{"compound": "Au8 In1", "space_group": "C2/m", "system": "neutral gold-site vacancy (V_Au) (site 2 of 3), 27-atom cell, In-rich", "method": "r²SCAN", "formation energy [eV]": 0.25}
{"compound": "Ag3 Ga9 Sr1", "space_group": "P1̄", "system": "neutral gallium-site vacancy (V_Ga) (site 5 of 5), 26-atom cell, from the pure elements", "method": "LDA", "remark": "doubtful: it includes the strain energy of another functional's geometry", "formation energy [eV]": 0.68}
{"compound": "B8 Sc1 V3", "space_group": "P6/mmm", "system": "neutral boron-site vacancy (v_B) (site 2 of 2), 48-atom cell, from the pure elements", "method": "HSE06", "remark": "doubtful: it includes the strain energy of another functional's geometry", "formation energy [eV]": 1.08}
{"compound": "Al4 Ga2 N3 P3", "space_group": "P3m1", "system": "neutral gallium-site vacancy (V_Ga) (3-fold site), 48-atom cell, from the pure elements", "method": "r2SCAN+D3(BJ)", "remark": "doubtful", "formation energy [eV]": 4.67}